DFT results

| Crystal | Symmetry | System | Functional | Largest principal self-force constant with all other atoms frozen [eV/Å²] | on-site force constant along the intermediate principal axis (all other atoms fixed) [eV/Å²] | on-site IFC (softest axis, other atoms fixed) [eV/Å²] |
|---|---|---|---|---|---|---|
| HfZrO4 | Pc | Si on Hf's site next to interstitial O, polar orthorhombic phase, Hf and Zr in alternate (001) planes, charge -2, at a 3-fold site of O, C1 symmetry, atom: the defect's Si, with 4 O as neighbours | r²SCAN | 35.8 | 34.8 | 30.7 |
| 2H-MoS2 | P63/mmc | N on S's site next to a vacancy of S, 2H polytype, at the measured lattice, charge 0, Cs but nearly C3v symmetry, atom: the defect's N, with 3 Mo as neighbours | r²SCAN | 23.0 | 22.5 | 9.15 |
| wurtzite AlN | P63mc | Ge on Al's site next to interstitial N, charge +1, Cs symmetry, atom: the defect's N, with 1 N and 3 Al as neighbours | r²SCAN | 45.6 | 25.8 | 9.46 |
| wurtzite GaN | - | Mn_Ga–F_N, charge +1, Cs symmetry, atom: the defect's F, with 3 Ga and 1 Mn as neighbours | r²SCAN | 4.78 | 4.53 | 3.94 |